Simulation summary

An O atom (bonded to 1 In and 3 Zn; 2.77 Å from the defect) at an O vacancy (charge +2; the missing O was bonded to 2 In, 1 Ga and 1 Zn; nearest metals Ga at 2.0 Å, In at 2.1 Å, In at 2.5 Å, Zn at 2.6 Å and Zn at 3.2 Å) in non-crystalline In–Ga–Zn oxide with [In]:[Ga]:[Zn] = 4:2:3 was studied in LAK on r2SCAN geometries (remark: such values missed their lab check; a learned potential made the glass), where its NQCC C_Q for ¹⁷O equals -2.83 MHz. An O atom (of a hydroxyl; neighbours Ga at 1.83 Å (which has 4 O), Ga at 1.93 Å (5 O); H at 1.019 Å; 1.02 Å from the defect) at interstitial H (charge -1; as a hydroxyl; nearest metals Ga at 2.2 Å, Ga at 2.7 Å, Ga at 3.0 Å, Ga at 3.2 Å and Ga at 3.3 Å) in amorphous Ga2O3 was studied in LAK on r2SCAN geometries (remark: such values missed their lab check; a learned potential made the glass; metals trap two of the electrons, and in HSE06 such forms are almost never as stable as charge +1; includes a lasting rearrangement of the glass), where its NQCC C_Q for ¹⁷O equals 6.41 MHz and its electric field gradient asymmetry parameter equals 0.47. Within r2SCAN meta-GGA, an O atom (bonded to 1 Ga and 2 Zn; 3.31 Å from the defect) at an O vacancy holding one H (charge -1; as H on metal; the missing O was bonded to 1 Ga and 3 Zn; nearest metals Zn at 1.4 Å, Zn at 1.4 Å, Zn at 1.6 Å, Zn at 3.4 Å and Zn at 3.4 Å) in non-crystalline In–Ga–Zn oxide with [In]:[Ga]:[Zn] = 1:3:6 (remark: such values missed their lab check; a learned potential made the glass; metals trap two of the electrons, and in HSE06 such forms are almost never as stable as charge +1) is found to have a NQCC C_Q for ¹⁷O of 5.32 MHz and an electric field gradient asymmetry parameter of 0.40. Within HSE06 on r2SCAN geometries, an O atom (of a hydroxyl; neighbours In at 2.13 Å (which has 4 O), In at 2.39 Å (6 O), In at 2.57 Å (6 O); H at 0.968 Å; 0.97 Å from the defect) at interstitial H (charge +1; as a hydroxyl; nearest metals In at 2.6 Å, In at 2.8 Å, In at 2.8 Å, In at 3.0 Å and Ga at 3.1 Å) in amorphous In-Ga-Zn oxide (In:Ga:Zn = 2:1:1) (remark: such values missed their lab check; a learned potential made the glass) is found to have a NQCC C_Q for ¹⁷O of -6.53 MHz and an electric field gradient asymmetry parameter of 0.84. Within LAK on r2SCAN geometries, an O atom (bonded to 2 In and 1 Ga; 3.55 Å from the defect) at an O vacancy holding two H (charge +2; as one H on metal and a hydroxyl; the missing O was bonded to 4 In; nearest metals In at 2.1 Å, In at 2.2 Å, In at 2.3 Å, In at 2.7 Å and In at 3.6 Å) in non-crystalline In–Ga–Zn oxide with [In]:[Ga]:[Zn] = 4:1:1 (remark: such values missed their lab check; a learned potential made the glass; includes a lasting rearrangement of the glass) is found to have a NQCC C_Q for ¹⁷O of 5.25 MHz. An O atom (bonded to 1 In and 2 Ga at 1.89 to 2.10 Å) in InGaZnO4 in a low-density amorphous state at 5.24 g/cm³ (no defects, quench #7) was studied in LAK on r2SCAN geometries (remark: such values missed their lab check; a learned potential made the glass), where its NQCC C_Q for ¹⁷O equals 5.34 MHz. Within r2SCAN meta-GGA, an O atom (neighbours Ga at 1.82 Å (which has 4 O), Zn at 1.97 Å (3 O), Zn at 1.98 Å (4 O); 2.76 Å from the defect) at interstitial H (charge -1; as H on metal; nearest metals Zn at 1.7 Å, Zn at 1.9 Å, Ga at 2.4 Å, Ga at 3.2 Å and Zn at 3.3 Å) in amorphous Ga-Zn-O with Ga:Zn = 1:1 (remark: such values missed their lab check; a learned potential made the glass; usually not the lowest form at this charge) is found to have a NQCC C_Q for ¹⁷O of 3.96 MHz and an electric field gradient asymmetry parameter of 0.43. An O atom (bonded to 1 Ga and 3 Zn at 1.91 to 2.10 Å) in non-crystalline In–Ga–Zn oxide with [In]:[Ga]:[Zn] = 1:2:1 (no defects, quench #2) was studied in r2SCAN meta-GGA (remark: such values missed their lab check; a learned potential made the glass), where its NQCC C_Q for ¹⁷O equals -3.95 MHz and its electric field gradient asymmetry parameter equals 0.56. An O atom (bonded to 1 In and 2 Ga; 2.90 Å from the defect) at an O vacancy (charge 0; the missing O was bonded to 1 In and 2 Ga; nearest metals In at 1.7 Å, Ga at 1.8 Å, Ga at 2.5 Å, Ga at 3.3 Å and In at 3.4 Å) in amorphous In-Ga-O with In:Ga = 2:1 was studied in HSE06 on r2SCAN geometries (remark: such values missed their lab check; a learned potential made the glass; includes a lasting rearrangement of the glass), where its NQCC C_Q for ¹⁷O equals 5.66 MHz. Within LAK on r2SCAN geometries, an O atom (bonded to 1 In and 3 Zn; 2.75 Å from the defect) at an O vacancy holding two H (charge 0; as two H on metals; the missing O was bonded to 1 In and 3 Zn; nearest metals Zn at 1.9 Å, Zn at 2.1 Å, Zn at 2.2 Å, In at 2.3 Å and Zn at 3.0 Å) in amorphous In-Zn-O with In:Zn = 1:3 (remark: such values missed their lab check; a learned potential made the glass) is found to have a NQCC C_Q for ¹⁷O of 2.70 MHz. Within r2SCAN meta-GGA, an O atom (bonded to 4 In; 2.63 Å from the defect) at an O vacancy (charge +2; the missing O was bonded to 4 In; nearest metals In at 2.0 Å, In at 2.4 Å, In at 2.5 Å, In at 2.7 Å and In at 3.2 Å) in amorphous In2O3 (remark: such values missed their lab check; a learned potential made the glass; includes a lasting rearrangement of the glass) is found to have a NQCC C_Q for ¹⁷O of 2.01 MHz and an electric field gradient asymmetry parameter of 0.81. Within LAK on r2SCAN geometries, an O atom (bonded to 1 Ga and 3 Zn; 3.34 Å from the defect) at interstitial H (charge -1; as a hydroxyl; nearest metals Zn at 2.3 Å, Zn at 2.4 Å, Ga at 2.6 Å, Ga at 2.6 Å and Ga at 2.9 Å) in amorphous Ga-Zn-O with Ga:Zn = 1:2 (remark: such values missed their lab check; a learned potential made the glass; metals trap two of the electrons, and in HSE06 such forms are almost never as stable as charge +1) is found to have a NQCC C_Q for ¹⁷O of 1.70 MHz. An O atom (bonded to 2 In and 2 Zn; 2.70 Å from the defect) at interstitial H (charge -1; as H on metal; nearest metals Zn at 1.7 Å, In at 1.8 Å, Zn at 2.6 Å, Ga at 3.2 Å and Zn at 3.2 Å) in non-crystalline In–Ga–Zn oxide with [In]:[Ga]:[Zn] = 1:1:4 was studied in HSE06 on r2SCAN geometries (remark: such values missed their lab check; a learned potential made the glass; usually not the lowest form at this charge), where its NQCC C_Q for ¹⁷O equals -2.97 MHz. Within r2SCAN meta-GGA, an O atom (of a hydroxyl; neighbours In at 2.24 Å (which has 5 O), In at 2.31 Å (5 O), In at 2.52 Å (6 O); H at 0.971 Å; 0.97 Å from the defect) at interstitial H (charge -1; as a hydroxyl; nearest metals In at 2.7 Å, In at 2.7 Å, In at 2.9 Å, In at 3.1 Å and Zn at 3.1 Å) in amorphous In-Zn-O with In:Zn = 1:1 (remark: such values missed their lab check; a learned potential made the glass; it may ionize in a larger cell; metals trap two of the electrons, and in HSE06 such forms are almost never as stable as charge +1; includes a lasting rearrangement of the glass) is found to have a NQCC C_Q for ¹⁷O of -5.78 MHz and an electric field gradient asymmetry parameter of 0.62. An O atom (bonded to 1 In and 2 Ga; to 1 In and 3 Ga without the defect; 2.71 Å from the defect) at an O vacancy holding one H (charge +1; as H on metal; the missing O was bonded to 1 In and 2 Ga; nearest metals Ga at 1.7 Å, In at 2.2 Å, Ga at 2.8 Å, In at 3.4 Å and Ga at 3.6 Å) in amorphous In-Ga-O with In:Ga = 1:1 was studied in HSE06 on r2SCAN geometries (remark: such values missed their lab check; a learned potential made the glass; includes a lasting rearrangement of the glass), where its NQCC C_Q for ¹⁷O equals 5.53 MHz. Within LAK on r2SCAN geometries, an O atom (bonded to 2 In, 1 Ga and 1 Zn; 2.83 Å from the defect) at interstitial H (charge -1; as a hydroxyl; nearest metals Ga at 2.4 Å, In at 2.4 Å, In at 2.7 Å, Ga at 2.9 Å and In at 2.9 Å) in amorphous In-Ga-Zn oxide (In:Ga:Zn = 5:1:3) (remark: such values missed their lab check; a learned potential made the glass; the structure isn't a minimum in HSE06; metals trap two of the electrons, and in HSE06 such forms are almost never as stable as charge +1; includes a lasting rearrangement of the glass) is found to have a NQCC C_Q for ¹⁷O of 3.91 MHz.